Simulation summary

Q: What does GGA-PBEsol give for Sr<sub>2</sub>SO<sub>5</sub> in C2, monoclinic?
A: The S-wave velocity of the polycrystalline material is 1.769 km/s and the θ<sub>D</sub> from the mean sound velocity is 240.9 K.

Task: estimate the MACE-MPA-0 (machine-learned potential) result for YCo<sub>3</sub>NiSn<sub>6</sub> in Cm, monoclinic.
Answer: S-wave velocity of the polycrystalline material 2.315 km/s and θ<sub>D</sub> from the mean sound velocity 287.6 K

Q: What does MACE-MPA-0 (machine-learned potential) give for Ca2LaYAg2Te6 in C2/m?
A: The S-wave velocity of the polycrystalline material is 1.621 km/s and the θ<sub>D</sub> from the mean sound velocity is 171.9 K.

Q: What does PET-MAD-S 1.6 (machine-learned potential) give for BeHg<sub>2</sub>ZnSeTe<sub>3</sub> in Pm, monoclinic?
A: The S-wave velocity of the polycrystalline material is 1.716 km/s and the θ<sub>D</sub> from the mean sound velocity is 186.8 K.

Task: estimate the PET-MAD-S 1.6+D3(BJ) (machine-learned potential) result for Li<sub>2</sub>YLuF<sub>8</sub> in I-4, tetragonal.
Answer: S-wave velocity of the polycrystalline material 2.608 km/s and θ<sub>D</sub> from the mean sound velocity 385.1 K

Task: estimate the SevenNet-0 (machine-learned potential) result for HfNb<sub>2</sub>Ir<sub>9</sub> in P-3m1, trigonal.
Answer: S-wave velocity of the polycrystalline material 1.787 km/s and θ<sub>D</sub> from the mean sound velocity 242.8 K

Q: What does PET-OMat-S (machine-learned potential) give for Zr<sub>4</sub>SnSiGe<sub>2</sub> in Cm, monoclinic?
A: The S-wave velocity of the polycrystalline material is 2.925 km/s and the θ<sub>D</sub> from the mean sound velocity is 359.0 K.

Task: estimate the GGA-PBEsol result for Pb<sub>3</sub>CdSSe<sub>3</sub> in Cm, monoclinic.
Answer: S-wave velocity of the polycrystalline material 1.729 km/s and θ<sub>D</sub> from the mean sound velocity 194.2 K

Task: estimate the SevenNet-l3i5 (machine-learned potential) result for Ti<sub>3</sub>Fe<sub>2</sub>Ru<sub>4</sub>Si<sub>3</sub> in Imm2, orthorhombic.
Answer: S-wave velocity of the polycrystalline material 2.591 km/s and θ<sub>D</sub> from the mean sound velocity 370.9 K

Task: estimate the MACE-MPA-0 (machine-learned potential) result for Ni<sub>2</sub>Pd<sub>2</sub>Au<sub>3</sub>In<sub>2</sub> in Cm, monoclinic.
Answer: S-wave velocity of the polycrystalline material 1.566 km/s and θ<sub>D</sub> from the mean sound velocity 207.5 K

Q: What does PET-OMat-S (machine-learned potential) give for Mo<sub>4</sub>CoNi<sub>3</sub>Ge<sub>4</sub> in Pm, monoclinic?
A: The S-wave velocity of the polycrystalline material is 2.953 km/s and the θ<sub>D</sub> from the mean sound velocity is 412.9 K.

Q: What does r²SCAN give for Ba<sub>4</sub>Mg<sub>4</sub>PbGe<sub>3</sub> in I4mm, tetragonal?
A: The S-wave velocity of the polycrystalline material is 2.196 km/s and the θ<sub>D</sub> from the mean sound velocity is 232.2 K.